Computed values

tetragonal P42/nmc phase of Hf0.5Zr0.5O2 with Al (6.25% of cation sites) and Sc (6.25% of cation sites), charge-balanced by vacancies on 3.12% of the O sublattice, cell and ions relaxed to zero stress, single Hf14Zr14Al2Sc2O62 SQS cell / DFT-HSE06 (remark: not checked against measurements; the tetragonal cell is distorted, and is tetragonal only on average; the cell is held, and may deform if free) / mean optical permittivity 4.41
P42/nmc Hf0.5Zr0.5O2 containing 3.12 cation% Ge and non-compensating O vacancies on 1.56% of the O sublattice, cell and ions relaxed to zero stress, single Zr16Hf15GeO63 SQS cell / DFT-PBEsol (remark: not checked against measurements) / mean optical permittivity 5.45
P21/c HfO2 with 3.12% of the cations replaced by Pb, charge-balanced by O vacancies at 1.56% site concentration, cell and ions relaxed to zero stress, single Hf31PbO63 SQS cell / DFT-HSE06 (remark: not checked against measurements) / mean optical permittivity 4.33
tetragonal (P42/nmc) HfO2 with Fe on 18.8% of the cation sites and compensating vacancies on 4.69% of the O sites, stress-free, one quasi-random Hf26Fe6O61 cell / DFT-HSE06 (remark: not checked against measurements; the tetragonal cell is distorted, and is tetragonal only on average) / mean optical permittivity 4.52
tetragonal ZrO2:Ca,W (P42/nmc, 6.25% Ca and 6.25% W relative to all cations), cell and ions relaxed to zero stress, single Zr28Ca2W2O64 SQS cell / DFT-r2SCAN (remark: not checked against measurements; the tetragonal cell is distorted, and is tetragonal only on average) / mean optical permittivity 5.02
P21/c monoclinic phase of Hf0.5Zr0.5O2 with Gd dopants on 3.12% of cation sites and Ta co-dopants on 3.12%, cell and ions relaxed to zero stress, single Hf15Zr15GdTaO64 SQS cell / r²SCAN+rVV10 (remark: not checked against measurements) / mean optical permittivity 4.76
monoclinic (P21/c) ZrO2 with Mg on 3.12% of the cation sites and compensating vacancies on 1.56% of the O sites, stress-free, one quasi-random Zr31MgO63 cell / DFT-PBEsol (remark: not checked against measurements) / mean optical permittivity 5.21
Sc-doped tetragonal (P42/nmc) HfO2 with Sc on 6.25% of cation sites and compensating vacancies on 1.56% of O sites, cell and ions relaxed to zero stress, single Hf30Sc2O63 SQS cell / r²SCAN+rVV10 (remark: not checked against measurements) / mean optical permittivity 4.75
Y-doped tetragonal (P42/nmc) ZrO2 with Y on 6.25% of cation sites and compensating vacancies on 1.56% of O sites, Zr30Y2O63 SQS supercell, one configuration, matched to the polar phase's (111) plane at -2% biaxial strain, own lowest-energy orientation / r²SCAN+rVV10 (remark: not checked against measurements) / mean optical permittivity 5.02
Be-doped tetragonal (P42/nmc) ZrO2 with Be on 3.12% of cation sites and compensating vacancies on 1.56% of O sites, Zr31BeO63 SQS supercell, one configuration, matched to the polar phase's (001) plane at 0% biaxial strain, own lowest-energy orientation / DFT-PBEsol (remark: not checked against measurements; the tetragonal cell is distorted, and is tetragonal only on average) / mean optical permittivity 5.42
P21/c Hf0.5Zr0.5O2 with 9.38% of the cations replaced by Ba, charge-balanced by O vacancies at 4.69% site concentration, cell and ions relaxed to zero stress, single Zr15Hf14Ba3O61 SQS cell / DFT-r2SCAN (remark: not checked against measurements) / mean optical permittivity 4.62
P21/c HfO2 with 12.5% of the cations replaced by Nd, charge-balanced by O vacancies at 3.12% site concentration, cell and ions relaxed to zero stress, single Hf28Nd4O62 SQS cell / DFT-r2SCAN (remark: not checked against measurements) / mean optical permittivity 4.47
tetragonal (P42/nmc) HfO2 with Ca on 6.25% of the cation sites and Mo on 6.25% of the cation sites, stress-free, one quasi-random Hf28Ca2Mo2O64 cell / DFT-PBEsol (remark: not checked against measurements; the tetragonal cell is distorted, and is tetragonal only on average; the cell is held, and may deform if free) / mean optical permittivity 5.26
Te-doped polar orthorhombic HfO2 (Pca2₁) with Te on 6.25% of cation sites, cell and ions relaxed to zero stress, single Hf30Te2O64 SQS cell / DFT (LDA) (remark: not checked against measurements) / mean optical permittivity 5.33
polar orthorhombic (Pca21) ZrO2 with In on 12.5% of the cation sites and compensating vacancies on 3.12% of the O sites, stress-free, one quasi-random Zr28In4O62 cell / r²SCAN+rVV10 (remark: not checked against measurements) / mean optical permittivity 4.93
cadmium-doped ZrO2 in the polar Pca2_1 phase, Cd on 3.12% of cation sites with compensating V_O on 1.56% of O sites, cell and ions relaxed to zero stress, single Zr31CdO63 SQS cell / r²SCAN+rVV10 (remark: not checked against measurements) / mean optical permittivity 5.03
P21/c HfO2 with 12.5% of the cations replaced by Y, charge-balanced by O vacancies at 3.12% site concentration, cell and ions relaxed to zero stress, single Hf28Y4O62 SQS cell / r²SCAN+rVV10 (remark: not checked against measurements) / mean optical permittivity 4.45
tetragonal (P42/nmc) Hf0.5Zr0.5O2 with La on 6.25% of the cation sites and compensating vacancies on 1.56% of the O sites, clamped to the polar phase's (111) plane at 0% biaxial strain, in its own lowest orientation, one quasi-random Hf15Zr15La2O63 cell / r²SCAN+rVV10 (remark: not checked against measurements; the tetragonal cell is distorted, and is tetragonal only on average) / mean optical permittivity 4.87
Mg-doped tetragonal (P42/nmc) ZrO2 with Mg on 6.25% of cation sites and compensating vacancies on 3.12% of O sites, Zr30Mg2O62 SQS supercell, one configuration, matched to the polar phase's (111) plane at +2% biaxial strain, own lowest-energy orientation / DFT-PBEsol (remark: not checked against measurements; the tetragonal cell is distorted, and is tetragonal only on average) / mean optical permittivity 5.34
ZrO2 (polar orthorhombic, No. 29) doped with Sc and Ta on 3.12% and 3.12% of the cation sites respectively, cell and ions relaxed to zero stress, single Zr30ScTaO64 SQS cell / DFT-r2SCAN (remark: not checked against measurements) / mean optical permittivity 5.05
polar orthorhombic (Pca21) Hf0.5Zr0.5O2 with In on 3.12% of the cation sites and Ta on 3.12% of the cation sites, stress-free, one quasi-random Hf15Zr15InTaO64 cell / r²SCAN+rVV10 (remark: not checked against measurements) / mean optical permittivity 4.91
P21/c monoclinic phase of ZrO2 with Gd dopants on 12.5% of cation sites and Ta co-dopants on 12.5%, cell and ions relaxed to zero stress, single Zr24Gd4Ta4O64 SQS cell / DFT-r2SCAN (remark: not checked against measurements) / mean optical permittivity 4.87
tetragonal ZrO2 (P42/nmc) whose O sites are 1.56% vacant, uncompensated, pseudomorphic to the polar phase's (001) plane biaxially strained by 0%, adopting its own minimum-energy orientation, Zr32O63 cell / DFT (LDA) (remark: not checked against measurements) / mean optical permittivity 5.80
Co-doped tetragonal (P42/nmc) HfO2 with Co on 6.25% of cation sites and compensating vacancies on 3.12% of O sites, cell and ions relaxed to zero stress, single Hf30Co2O62 SQS cell / DFT-PBEsol (remark: not checked against measurements; the tetragonal cell is distorted, and is tetragonal only on average) / mean optical permittivity 5.16
polar orthorhombic (Pca21) ZrO2 with Zn on 3.12% of the cation sites and Mo on 3.12% of the cation sites, stress-free, one quasi-random Zr30ZnMoO64 cell / DFT-r2SCAN (remark: not checked against measurements) / mean optical permittivity 5.14
P21/c ZrO2 with 12.5% of the cations replaced by Al, charge-balanced by O vacancies at 3.12% site concentration, cell and ions relaxed to zero stress, single Zr28Al4O62 SQS cell / DFT-r2SCAN (remark: not checked against measurements) / mean optical permittivity 4.64
tetragonal (P42/nmc) ZrO2 with Y on 12.5% of the cation sites and compensating vacancies on 3.12% of the O sites, with the dopants filling adjacent cation planes in turn, normal to the polar phase's a axis, supercell of Zr28Y4O62, σij = 0 for all components / r²SCAN+rVV10 (remark: the tetragonal cell is distorted, and is tetragonal only on average) / mean optical permittivity 4.92
Ba-doped tetragonal (P42/nmc) ZrO2 with Ba on 3.12% of cation sites and compensating vacancies on 1.56% of O sites, cell and ions relaxed to zero stress, single Zr31BaO63 SQS cell / DFT-PBEsol (remark: not checked against measurements; the cell is held, and may deform if free) / mean optical permittivity 5.53
Ge-substituted ZrO2 with the tetragonal P42/nmc structure and an Ge cation fraction of 6.25%, Zr30Ge2O64 SQS supercell, one configuration, matched to the polar phase's (111) plane at -1% biaxial strain, own lowest-energy orientation / r²SCAN+rVV10 (remark: not checked against measurements) / mean optical permittivity 5.02
tetragonal (P42/nmc) Hf0.5Zr0.5O2 with Ga on 6.25% of the cation sites and compensating vacancies on 1.56% of the O sites, clamped to the polar phase's (111) plane at -2% biaxial strain, in its own lowest orientation, one quasi-random Hf15Zr15Ga2O63 cell / r²SCAN+rVV10 (remark: not checked against measurements; the tetragonal cell is distorted, and is tetragonal only on average; the cell is held, and may deform if free) / mean optical permittivity 4.82
yttrium-doped HfO2 in the polar Pca2_1 phase, Y on 6.25% of cation sites with compensating V_O on 1.56% of O sites, cell and ions relaxed to zero stress, single Hf30Y2O63 SQS cell / DFT-PBEsol (remark: not checked against measurements) / mean optical permittivity 5.06
polar orthorhombic (Pca21) HfO2 with Zr on 50% of the cation sites, with the dopants filling adjacent cation planes in turn, normal to the polar phase's a axis, stress-free, Hf16Zr16O64 cell / DFT-PBEsol (remark: not checked against measurements) / mean optical permittivity 5.33